DFT-LDA run on Al3FeSc4 in P4/mmm finished: electronic density of states near the Fermi level (within about 0.2 eV) = 0.383 states/eV per atom
DFT (r2SCAN) run on (1 0 0) Sn6Cu2Au3Co surface in C2/m, 19.4 Å film finished: WF = 4.72 eV
r2SCAN+SOC run on Sn2SiGe3 in P1, neutral Sn vacancy (next to 3 Ge and 1 Sn), 24-atom cell, from the pure elements (remark: doubtful: it includes the strain energy of another functional's geometry) finished: formation energy E_f = 2.15 eV
hybrid DFT (HSE06) run on Ir3Rh5 in P4/mmm, (110) surface, 5.7 Å film (remark: doubtful: it includes the strain energy of another functional's geometry) finished: surface energy σ = 2.93 J/m²
DFT (r2SCAN) run on Pb5S3SeTe in Imm2 finished: lattice parameter along the a axis = 4.320 Å, b-axis length = 6.165 Å, c = 21.68 Å
OFR2 run on beta-zinc diphosphide, zinc-site mercury (site 2 of 2), 1 in 16 (remark: doubtful: it includes the strain energy of another functional's geometry) finished: ΔE_sub = 0.92 eV
DFT-LDA run on (1 1 0) Ag2YLa surface in Fm-3m, 13.0 Å film finished: WF = 3.29 eV
PET-OMAD-S+D3(BJ) (machine-learned potential) run on Ba3SiCl2 in Immm finished: volume per atom = 32.5 Å³/atom
HSE12s run on (11-20) Zn2AgAu2Ca surface in P-3m1, 8.9 Å film finished: WF = 3.87 eV
DFT (PBEsol) run on Li4Ge2S3O3 in P1 finished: volume per atom = 14.4 Å³/atom
PBEsol+DMFT run on MoVN in P4/nmm finished: largest long-lived d-shell local moment in the paramagnetic state = 0.194 μ_B, largest instantaneous d-shell moment m_inst = 1.762 μ_B, mass enhancement factor = 1.257
DFT (r2SCAN) run on NaPdPS4 in Fmmm finished: lattice parameter along the a axis = 10.36 Å, b-axis length = 10.36 Å, c = 12.35 Å